Calculated properties

formula; functional; remark; result; experiment
Si(110) [Fd-3m] covered by CuInS2(110) [I-42d]; DFT-HSE06; this method missed its lab check; ΔEc (CuInS2 relative to Si) -0.49 eV; -
GaAs(100) [F-43m] covered by InP(100) [F-43m], fit 2; r2SCAN+rVV10 with HSE06 band edges; this method missed its lab check; ΔEc (InP relative to GaAs) -0.37 eV; the interface of InP with GaAs: conduction band offset = 0.43 eV (in size)
CdS(110) [F-43m] covered by InAs(110) [F-43m]; r2SCAN+rVV10; this method missed its lab check; ΔEc (InAs relative to CdS) -0.31 eV; -
CdS(110) [F-43m] covered by AlAs(110) [F-43m]; DFT-HSE06; this method missed its lab check; ΔEc (AlAs relative to CdS) 0.85 eV; -